Calculated properties

- amorphous gallium zinc oxide with an atomic Ga:Zn ratio of 1:1, O atom (bonded to 1 Ga and 2 Zn at 1.84 to 2.00 Å), melt-quench model no. 1, without defects: HSE06 on r2SCAN geometries (remark: such values missed their lab check; a learned potential made the glass) ¹⁷O quadrupole coupling C_Q (eQV_zz/h) 5.53 MHz
- amorphous InGaZnO₄ generated with a cooling rate of 3 K/ps, O atom (bonded to 1 In and 3 Ga at 1.91 to 2.30 Å), melt-quench model no. 7, without defects: HSE06 on r2SCAN geometries (remark: such values missed their lab check; a learned potential made the glass) ¹⁷O quadrupole coupling C_Q (eQV_zz/h) 2.79 MHz
- amorphous indium gallium zinc oxide with an atomic ratio of In:Ga:Zn = 4:1:1, O atom (neighbours Ga at 1.96 Å (which has 5 O), In at 2.19 Å (6 O), In at 2.19 Å (5 O), In at 2.32 Å (7 O); 3.99 Å from the defect) at an O vacancy holding one H (charge -1; as H on metal; the missing O was bonded to 3 In and 1 Zn; nearest metals Ga at 1.7 Å, In at 1.7 Å, In at 2.5 Å, In at 2.9 Å and Zn at 3.2 Å): HSE06 on r2SCAN geometries (remark: such values missed their lab check; a learned potential made the glass; metals trap two of the electrons, and in HSE06 such forms are almost never as stable as charge +1; the sign means little, as η is near 1) ¹⁷O quadrupole coupling C_Q (eQV_zz/h) -2.39 MHz, asymmetry parameter of the nuclear quadrupole interaction 0.94
- amorphous indium gallium zinc oxide with an atomic ratio of In:Ga:Zn = 3:1:1, O atom (neighbours Zn at 1.94 Å (which has 4 O), In at 2.01 Å (5 O), In at 2.10 Å (6 O), Zn at 2.19 Å (4 O); 2.2 Å from the defect) at an O vacancy (charge +2; the missing O was bonded to 2 In, 1 Ga and 1 Zn; nearest metals Zn at 2.1 Å, In at 2.4 Å, Ga at 2.5 Å, In at 2.7 Å and Zn at 3.3 Å): LAK on r2SCAN geometries (remark: such values missed their lab check; a learned potential made the glass; includes a lasting rearrangement of the glass) ¹⁷O quadrupole coupling C_Q (eQV_zz/h) 2.60 MHz, asymmetry parameter of the nuclear quadrupole interaction 0.21
- amorphous gallium zinc oxide with an atomic Ga:Zn ratio of 1:5, O atom (bonded to 4 Zn at 1.92 to 2.03 Å), melt-quench model no. 1, without defects: r2SCAN (remark: such values missed their lab check; a learned potential made the glass) ¹⁷O quadrupole coupling C_Q (eQV_zz/h) 1.56 MHz, asymmetry parameter of the nuclear quadrupole interaction 0.23
- amorphous indium zinc oxide with an atomic In:Zn ratio of 1:3, O atom (bonded to 2 In and 2 Zn; 3.63 Å from the defect) at interstitial H (charge -1; as a hydroxyl; nearest metals Zn at 2.2 Å, Zn at 2.4 Å, Zn at 2.4 Å, Zn at 2.4 Å and Zn at 2.4 Å): HSE06 on r2SCAN geometries (remark: such values missed their lab check; a learned potential made the glass; it may ionize in a larger cell; metals trap two of the electrons, and in HSE06 such forms are almost never as stable as charge +1) ¹⁷O quadrupole coupling C_Q (eQV_zz/h) -1.60 MHz
- amorphous In-Zn oxide (In:Zn = 1:2), O atom (bonded to 2 In and 1 Zn; 3.57 Å from the defect) at an O vacancy holding one H (charge +1; as H on metal; the missing O was bonded to 2 In and 2 Zn; nearest metals Zn at 1.9 Å, In at 2.1 Å, In at 2.3 Å, Zn at 2.9 Å and Zn at 3.5 Å): LAK on r2SCAN geometries (remark: such values missed their lab check; a learned potential made the glass) ¹⁷O quadrupole coupling C_Q (eQV_zz/h) 3.43 MHz
- amorphous indium gallium zinc oxide with an atomic ratio of In:Ga:Zn = 2:1:1, O atom (bonded to 2 In and 1 Ga; 3.46 Å from the defect) at an O vacancy (charge 0; the missing O was bonded to 2 In and 1 Ga; nearest metals Ga at 1.6 Å, In at 1.7 Å, In at 2.2 Å, Zn at 3.8 Å and In at 3.9 Å): r2SCAN (remark: such values missed their lab check; a learned potential made the glass) ¹⁷O quadrupole coupling C_Q (eQV_zz/h) 4.79 MHz, asymmetry parameter of the nuclear quadrupole interaction 0.14
- In₂O₃ with an amorphous structure, O atom (bonded to 4 In; 3.89 Å from the defect) at an O vacancy holding one H (charge +1; as H on metal; the missing O was bonded to 4 In; nearest metals In at 2.0 Å, In at 2.1 Å, In at 2.4 Å, In at 2.4 Å and In at 3.7 Å): LAK on r2SCAN geometries (remark: such values missed their lab check; a learned potential made the glass) ¹⁷O quadrupole coupling C_Q (eQV_zz/h) -2.87 MHz
- amorphous indium gallium zinc oxide with an atomic ratio of In:Ga:Zn = 4:2:3, O atom (bonded to 1 In, 1 Ga and 2 Zn; 3.63 Å from the defect) at an O vacancy (charge +2; the missing O was bonded to 1 In, 2 Ga and 1 Zn; nearest metals In at 2.2 Å, Ga at 2.2 Å, Ga at 2.4 Å, Zn at 3.1 Å and Ga at 3.2 Å): HSE06 on r2SCAN geometries (remark: such values missed their lab check; a learned potential made the glass; the structure isn't a minimum in HSE06) ¹⁷O quadrupole coupling C_Q (eQV_zz/h) 2.04 MHz
- amorphous indium gallium zinc oxide with an atomic ratio of In:Ga:Zn = 3:1:2, O atom (bonded to 2 In and 2 Zn at 1.91 to 2.37 Å), melt-quench model no. 2, without defects: r2SCAN with semicore states (remark: such values missed their lab check; a learned potential made the glass) ¹⁷O quadrupole coupling C_Q (eQV_zz/h) -2.42 MHz
- amorphous indium gallium zinc oxide with an atomic ratio of In:Ga:Zn = 2:3:1, O atom (neighbours Ga at 1.87 Å (which has 3 O), Ga at 1.90 Å (5 O), Ga at 1.96 Å (5 O); 3.82 Å from the defect) at an O vacancy holding one H (charge -1; as H on metal; the missing O was bonded to 1 In and 2 Ga; nearest metals Ga at 2.0 Å, In at 2.1 Å, Ga at 2.2 Å, Ga at 2.6 Å and Ga at 3.4 Å): HSE06 on r2SCAN geometries (remark: such values missed their lab check; a learned potential made the glass; it may ionize in a larger cell; metals trap two of the electrons, and in HSE06 such forms are almost never as stable as charge +1) ¹⁷O quadrupole coupling C_Q (eQV_zz/h) 3.25 MHz, asymmetry parameter of the nuclear quadrupole interaction 0.71
- amorphous In-Ga-Zn oxide (In:Ga:Zn = 1:1:4), O atom (neighbours Ga at 1.90 Å (which has 4 O), Zn at 1.94 Å (4 O), Zn at 1.98 Å (3 O), Zn at 2.05 Å (3 O); 3.17 Å from the defect) at an O vacancy (charge 0; the missing O was bonded to 4 Zn; nearest metals Zn at 1.5 Å, Zn at 1.8 Å, Zn at 1.9 Å, Zn at 3.2 Å and Zn at 3.3 Å): HSE06 on r2SCAN geometries (remark: such values missed their lab check; a learned potential made the glass; the sign means little, as η is near 1) ¹⁷O quadrupole coupling C_Q (eQV_zz/h) -2.21 MHz, asymmetry parameter of the nuclear quadrupole interaction 0.82
- amorphous indium zinc oxide with an atomic In:Zn ratio of 1:1, O atom (bonded to 2 In and 3 Zn at 1.95 to 2.50 Å), melt-quench model no. 4, without defects: LAK on r2SCAN geometries (remark: such values missed their lab check; a learned potential made the glass) ¹⁷O quadrupole coupling C_Q (eQV_zz/h) 2.85 MHz
- amorphous In-Ga-Zn oxide (In:Ga:Zn = 5:1:6), O atom (bonded to 2 In and 1 Ga; 2.99 Å from the defect) at an O vacancy holding one H (charge -1; as H on metal; the missing O was bonded to 1 In, 1 Ga and 1 Zn; nearest metals In at 1.7 Å, In at 2.0 Å, In at 2.3 Å, Zn at 2.3 Å and Zn at 3.7 Å): LAK on r2SCAN geometries (remark: such values missed their lab check; a learned potential made the glass; the structure isn't a minimum in HSE06; metals trap two of the electrons, and in HSE06 such forms are almost never as stable as charge +1) ¹⁷O quadrupole coupling C_Q (eQV_zz/h) -4.15 MHz
- Ga₂O₃ with an amorphous structure, O atom (bonded to 3 Ga; 2.72 Å from the defect) at an O vacancy holding one H (charge +1; as H on metal; the missing O was bonded to 3 Ga; nearest metals Ga at 1.7 Å, Ga at 1.9 Å, Ga at 2.1 Å, Ga at 3.3 Å and Ga at 3.4 Å): LAK on r2SCAN geometries (remark: such values missed their lab check; a learned potential made the glass) ¹⁷O quadrupole coupling C_Q (eQV_zz/h) 3.70 MHz